reaction Al(hfac)I2* → AlI2* + hfac* on Al/Cu-terminated η2-CuAl(001) (axes b < c < a), hfac: hexafluoroacetylacetonate by rev-vdW-DF2 (remark: this method puts whole depositions too far uphill) -> surface reaction energy ΔE, each adsorbate in its own cell 0.14 eV
SiH₄* → SiH₃* + H* on Ir(111) with 1.9 hfac ligands per nm² preadsorbed, 1.61 nm² cell, hfac: hexafluoroacetylacetonate by r2SCAN+rVV10//rev-vdW-DF2 (remark: not checked against measurements; it may split as it lands; a bond is so stretched that an adsorbate may be little more than its pieces; an adsorbed state may be short-lived) -> surface reaction energy ΔE, each adsorbate in its own cell -2.23 eV
reaction Pt(CH3)3(Cp)* + O* → Pt(CH3)3* + cyclo[CH(O)CHCHCHCH]* on Pt(111) by r2SCAN+rVV10//rev-vdW-DF2 (remark: this method puts whole depositions too far uphill) -> surface reaction energy ΔE, each adsorbate in its own cell -2.37 eV
the reaction HCHO* → CH2* + O* on Ru(0001) precovered with 5.9 C2H5 per nm², 1.02 nm² cell by RPBE//rev-vdW-DF2 (remark: not checked against measurements; the layer rearranges into a higher form than its reference, and a lower one may exist) -> surface reaction energy ΔE, each adsorbate in its own cell -0.99 eV
the reaction Al(C2H5)Cl2* → Al(C2H5)Cl* + Cl* on Al/Ru-terminated RuAl(110) by optB88-vdW//rev-vdW-DF2 (remark: this method puts whole depositions too far uphill) -> surface reaction energy ΔE, each adsorbate in its own cell 0.16 eV
Si(100)-(2×1), with one H on each dimer atom, etch step H(g) → H (on the site's neighbour Si), with the surface's Si-Si parted (the first reaction of H• near the Si-Si back bond of (*Si)2(*SiH)SiH; biaxially strained by +2%), 1.23 nm² cell by RPBE//r2SCAN+rVV10 (remark: not checked against measurements) -> reaction energy from separated reactants to product -0.90 eV
otherwise bare Ge(001)-(2×1) strained +1.5% in plane, reaction PH2* → PH* + H* (decomposition of an adsorbed fragment; the group's H moves to a surface Ge atom that is two bonds from its site, and its P atom bonds to a surface Ge atom that is two bonds from its site) at the two atoms of one dimer (Ge-PH2 and Ge-H), cell cross-section 2.64 nm² parallel to the surface by HSE06-D3(BJ)//r2SCAN+rVV10 (remark: not checked against measurements; a state with two lone dangling bonds may have a lower, spin-polarized form) -> E_rxn 0.57 eV
β-ZrF₄(100) with one additional formula unit of ZrF₄, ligand transfer F* + Sn(acac)2 → acac* + SnF(acac), which hands acac to the added Zr atom (originally bonded to 6 F), simulation cell with a 1.54 nm² cross-section parallel to the surface by r2SCAN+rVV10 (remark: not checked against measurements) -> energy change of reaction at infinite separation of reactants and products, using the lowest-energy form of the surface found -1.08 eV
amorphous SiO₂ surface with 4.1 fluorine atoms per square nanometer, etch step (*O)2SiF2 + ClF3(g) → (*O)SiF3 + *OClF2 (ClF3 breaking the Si-O back bond), Si site with initial bond lengths Si-F 1.56, 1.58 Å and Si-O 1.60, 1.61 Å, breaking the 1.61 Å bond, 1.45 nm² cell by RPBE//r2SCAN+rVV10 (remark: not checked against measurements; one patch of a glass that a learned potential made; one site of one small amorphous model; other bonds change too; the surface is metastable, as it has a lower form) -> reaction energy at the most favourable site found (product relative to separated reactants) 0.36 eV
the reaction N2O* → N2* + O* on Rh(111) precovered with 1.9 (EtCp) per nm², 1.57 nm² cell by rev-vdW-DF2 (remark: not checked against measurements) -> surface reaction energy ΔE, each adsorbate in its own cell -2.23 eV
hydroxylated anatase TiO₂(001) with 4.7×10¹⁴ cm⁻² terminal OH groups, reaction O-H* + O-Ti(NEtMe)3* → (O)2Ti(NEtMe)2* + HNEtMe (later ligand exchange; following O-H* + Ti(NEtMe)4 → O-Ti(NEtMe)3* + HNEtMe; the grafted Ti is bonded to one O of the surface), cell cross-section 1.28 nm² parallel to the surface by rev-vdW-DF2//r2SCAN+rVV10 (remark: not checked against measurements; may be largely strain; the starting surface has a lower form) -> energy of reaction to the separated products -0.02 eV, pre-desorption reaction energy (to adsorbed products) -0.19 eV, product desorption energy 0.17 eV
the reaction H2O* + O* → 2 OH* on Si-terminated NbSi2(10-12) precovered with 13.7 O per nm², 1.53 nm² cell by r2SCAN+rVV10//rev-vdW-DF2 (remark: not checked against measurements; the surface itself rearranges; the layer rearranges into a lower form than its reference; the layer rearranges into a higher form than its reference, and a lower one may exist; the layer has a lower arrangement that the search missed; may include a further rebuilding of the surface) -> surface reaction energy ΔE, each adsorbate in its own cell -2.90 eV
reaction Al(CH3CH(CH2)CH3)2I* → Al(CH3CH(CH2)CH3)I* + CH3CH(CH2)CH3* on Al/Cu-terminated θ-CuAl2(101) by optB88-vdW//rev-vdW-DF2 (remark: this method puts whole depositions too far uphill) -> surface reaction energy ΔE, each adsorbate in its own cell -0.21 eV
SiH₄* → SiH₃* + H* on NiSi₂(111), Si-terminated, 1.7 PF₃ nm⁻² precoverage, 1.15 nm² of surface per periodic cell by optB88-vdW//rev-vdW-DF2 (remark: not checked against measurements; an adsorbed state may be short-lived) -> surface reaction energy ΔE, each adsorbate in its own cell -0.78 eV
reaction Zr(CH2)(CH3)Cp2* → Zr(CH3)Cp2* + CH2* on Si-terminated ZrSi2(021) (axes c < a < b) by rev-vdW-DF2 (remark: this method puts whole depositions too far uphill) -> surface reaction energy ΔE, each adsorbate in its own cell -0.02 eV
bond-breaking step SiIN(CH₃)₂* → N(CH₃)₂* + SiI* on the Mo/Si-terminated (110) slab of tetragonal MoSi₂ by optB88-vdW//rev-vdW-DF2 (remark: not checked against measurements; an adsorbate has partly split) -> surface reaction energy ΔE, each adsorbate in its own cell 0.34 eV
dissociation step *SiI₃OCH(CH₃)₂ → *CH₃CH(CH₃)O + *SiI₃ on the (0001) facet of Ti₅Si₃ terminated by both Si and Ti by RPBE//rev-vdW-DF2 (remark: not checked against measurements; the program warned about an electronic state; an adsorbate has partly split) -> surface reaction energy ΔE, each adsorbate in its own cell -1.78 eV
AlClI₂(a) → AlClI(a) + I(a) on the Al-terminated (100) face of NiAl by r2SCAN+rVV10//rev-vdW-DF2 (remark: this method puts whole depositions too far uphill) -> surface reaction energy ΔE, each adsorbate in its own cell -0.18 eV
elementary step SiH₃CH₃* → SiH₂CH₃* + H* on the Si-terminated (110) surface of Mo₃Si at a preadsorbed Si coverage of 17.7 nm⁻², 1.35 nm² of surface per periodic cell by RPBE//rev-vdW-DF2 (remark: not checked against measurements; the surface itself rearranges; the layer rearranges into a lower form than its reference; the search may have missed a lower arrangement of the layer) -> surface reaction energy ΔE, each adsorbate in its own cell -0.63 eV
reaction Hf(NH3)Cp2* → Hf(NH2)Cp2* + H* on Hf/N-terminated HfN(100) by optB88-vdW//rev-vdW-DF2 (remark: this method puts whole depositions too far uphill) -> surface reaction energy ΔE, each adsorbate in its own cell -1.42 eV
bare monoclinic HfO2(-111), reaction WF5* → WF4* + F* (further dissociation; following WF6 → WF5* + F*; the grafted W is bonded to two O of the surface), 1.31 nm² cell by ωB97M-V//r2SCAN+rVV10 (remark: not checked against measurements) -> E_rxn -0.84 eV, reaction energy to the product at the most stable site found -1.95 eV
β-Si₃N₄(0001) slab with 6.0 NH₂ and 6.0 NH surface sites per nm², reaction N-SiH2Cl* + N → N-SiHCl* + NH (hydrogen abstraction by a radical; following N-H* + SiH2Cl2 → N-SiH2Cl* + HCl; the grafted Si is bonded to one NH of the surface), calculated in a cell of 1.50 square nanometers by RPBE//r2SCAN+rVV10 (remark: not checked against measurements) -> ΔE from infinitely separated reactants to infinitely separated products 0.04 eV, reaction energy ΔE_r before product desorption, referenced to the separated reactants 0.06 eV, gaseous product desorption energy -0.02 eV
dissociation step *SiCl₃CH₃ → *CH₃ + *SiCl₃ on the (110) facet of CoSi₂ terminated by both Co and Si by r2SCAN+rVV10//rev-vdW-DF2 (remark: not checked against measurements) -> surface reaction energy ΔE, each adsorbate in its own cell -0.53 eV
otherwise bare InAs(110), reaction AsH2* → AsH* + H* (decomposition of an adsorbed fragment; the group's H moves to a surface As atom that is three or more bonds from its site) at two bonded surface atoms (In-AsH2 and As-H), cell cross-section 1.57 nm² parallel to the surface by r2SCAN+rVV10 (remark: not checked against measurements; the surface rearranged as it relaxed) -> E_rxn 0.88 eV, reaction energy to the product at the most stable site found 1.39 eV